Calculated properties

HSE06 predicts that Pd2AgZn (space group Fm-3m) has a lowest optical phonon at the zone centre (negative if imaginary) of 136.8 cm⁻¹.

MACE-MPA-0 (machine-learned potential) predicts that BaSrO4 (space group #65) (+0.5% biaxial strain in the (100) plane) has an energy relative to the unstrained cell of 0.408 meV/atom and a mean in-plane stress, positive in tension of 0.794 GPa.

HSE06 gives Zr3Zn2Sn (space group P4/mmm) a volume of 19.7 Å³ per atom.

PBEsol+DMFT gives Co3NiAl4 (space group #229) a theoretical band gap of 0.00 eV.

optB88-vdW predicts that Ba2SeH2 (space group #164) has a lowest optical phonon at the zone centre (negative if imaginary) of 72.07 cm⁻¹.

MACE-MPA-0 (machine-learned potential) predicts that CaZnO2 (space group P3121) (remark: without LO-TO splitting) has a top optical phonon of 558 cm⁻¹.

MS-B86bl gives Ti2WAl5 (space group #25) an energy of formation of -0.27 eV per atom.

LDA gives KAg2VO4 (space group I-42m) (at 2.5 GPa) (remark: doubtful) a mean electronic relative permittivity of 5.490 and a long-wavelength refractive index (mean over directions) of 2.343.

PET-MAD-S 1.6 (machine-learned potential) predicts that SrSnZnSb2 (space group #36) has a volume of 29.3 Å³ per atom.

TM predicts that Pd4PtAg4 (space group #139) (+2% uniaxial strain along [001]) has a density of states within about 0.2 eV of the Fermi level of 0.516 states/eV per atom, an energy relative to the unstrained cell of 1.518 meV/atom and a uniaxial stress, positive in tension of 1.707 GPa.

r2SCAN predicts that MgAsO3 (space group R-3) has a volume of 10.5 Å³ per atom.

optPBE-vdW predicts that orthorhombic SrCuO2 (-2% biaxial strain in the (010) plane) has an energy relative to the unstrained cell of 5.948 meV/atom and a mean in-plane stress, positive in tension of -3.044 GPa.